Computed values

| Compound | Space group | System | Method | Remark | Result |
|---|---|---|---|---|---|
| NaAlF4(110) surface | No. 63 | 10.6 Å film | vdW-DF-cx | - | ionization energy 7.93 eV |
| ScTi2Ru3 | No. 123 | - | HSE06 | - | calculated band gap 0.00 eV |
| BaMgAsH | No. 156 | - | PET-MAD-S 1.6 (machine-learned potential) | - | volume 22.6 Å³/atom |
| V2MoO6 | P42/mnm | (100) surface, 9.3 Å film | PBEsol | doubtful | work function 5.64 eV |
| NaVO2F2 | No. 4 | - | DD-RSH-CAM | - | calculated widest gap near the Fermi level 6.173 eV; calculated gap between filled and empty levels 6.173 eV |
| Ac2VAlO6 | Fm-3m | Pb substituting for Al, 1 in 4 | r2SCAN | - | net spin moment of the cell 9 μB; largest spin moment on one atom 1.963 μB |
| KCuS | No. 194 | V(K)⁰, 24-atom cell, from the pure elements | LDA | doubtful: it includes the strain energy of another functional's geometry | defect formation energy 2.37 eV |
| PtNi12Sb3 | No. 123 | - | HSE06 | - | density of states within about 0.4 eV of the Fermi level 0.557 states/eV per atom |
| TiSe | - | slab cut parallel to the (11-20) plane, about 8 Å thick | r2SCAN | - | work function 3.78 eV |
| Sr3NiAu(110) surface | No. 12 | 12.0 Å film | PBEsol | - | work function 2.63 eV |
| Cs2UO4 | Cmmm | - | PBEsol | - | calculated widest gap near the Fermi level 1.971 eV; calculated gap between filled and empty levels 1.971 eV |
| beta-As2Te3 | - | Ni(Te) (3-fold site), 1 in 21 | rVV10 | - | calculated gap between filled and empty levels 0.000 eV |